{"formula": "oxygen interstitial near the heterointerface of an amorphous HfO2 film on amorphous InGaZn4O7", "case": "0.5 Å into the amorphous InGaZn4O7 from interface 1, bonded to 1 Ga + 1 Hf + 1 O at charge 0, bonded to 1 Ga + 1 Hf + 2 Zn at charge -2", "xc": "HISS", "remark": "one site in one model; a metastable level in HSE06; the same calculation in HSE06 missed its lab check", "thermodynamic charge-state transition energy (-1/-2) measured from the valence band top of amorphous InGaZn4O7 [eV]": 2.20}
{"formula": "oxygen vacancy near the a-Al2O3/a-InGaZn4O7 interface", "case": "2.6 Å into the amorphous InGaZn4O7 from interface 2, at a site bonded to 3 In", "xc": "HISS", "remark": "one site in one model; the glass itself may hold the carrier; not converged with the cell's size; a lower structure may be missing; the same calculation in HSE06 missed its lab check", "thermodynamic charge-state transition energy (+2/0) measured from the valence band top of amorphous InGaZn4O7 [eV]": 3.05}